Substitutional Lu on the Nb site in monoclinic indium niobate (InNbO$_{4}$) in P2/c (25% Lu) was studied in MS0, where its cell spin magnetic moment equals 2 μ_B and its maximum local spin moment equals 0.613 μ_B. Substitutional Ru on the Lu site in M-type lutetium tantalate in C2/c (1 in 4) was studied in DFT (PBEsol), where its cell spin magnetic moment equals 1 μ_B and its maximum local spin moment equals 0.685 μ_B. Substitutional Zn on the Pd site (next to 12 Pd) in tetragonal CoPd$_{3}$ in P4/mmm (1 in 24) was studied in HSE06 hybrid DFT (remark: doubtful), where its cell spin magnetic moment equals 24.22 μ_B. Within WC, a neutral Y vacancy in Y2Sc2In3N7 in C2/m (42-atom cell) (remark: doubtful: the moment doesn't fit the electron count, so bands are partly filled on this k-mesh) is found to have a cell spin magnetic moment of 2.128 μ_B and a maximum local spin moment of 0.353 μ_B. Within DFT (PBEsol), Y substituting for Nb in B-Nb2O5 in C2/c (12.5% Y) is found to have a cell spin magnetic moment of 1.999 μ_B and a maximum local spin moment of 0.556 μ_B. Substitutional Te on the I site (site 3 of 3) in triclinic CuInBrI$_{3}$ in P1 (1 in 15) was studied in DFT (PBEsol), where its cell spin magnetic moment equals 1 μ_B and its maximum local spin moment equals 0.269 μ_B. Substitutional Fe on the Mn site in rhombohedral CoMnO$_{3}$ in R$\bar{3}$ (1 in 8) was studied in r2SCAN+rVV10, where its cell spin magnetic moment equals 1 μ_B and its maximum local spin moment equals 3.823 μ_B. Within DFT (PBEsol), substitutional In on the Zr site in polar orthorhombic zirconium dioxide (1 in 8) is found to have a cell spin magnetic moment of 0.999 μ_B and a maximum local spin moment of 0.118 μ_B. Within DFT-LDA, Ti_{In} in ordered In0.25Ga0.25Al0.5P in #38 (sublattice concentration 1/4) is found to have a cell spin magnetic moment of 0.994 μ_B and a maximum local spin moment of 0.593 μ_B. Substitutional Se on the N site in tetragonal AgH$_{4}$WNS$_{4}$ in I$\bar{4}$ (1 in 4) was studied in vdW-DF, where its cell spin magnetic moment equals 1 μ_B and its maximum local spin moment equals 0.432 μ_B. Within r2SCAN meta-GGA, substitutional Li on the Ca site in cubic Ca$_{2}$RuH$_{6}$ in Fm$\bar{3}$m (1 in 8) is found to have a cell spin magnetic moment of 1 μ_B and a maximum local spin moment of 0.151 μ_B. Se substituting for Cl in Ag2ZnCl4 in I-4 (5% Se) was studied in r2SCAN meta-GGA, where its cell spin magnetic moment equals 1 μ_B and its maximum local spin moment equals 0.364 μ_B.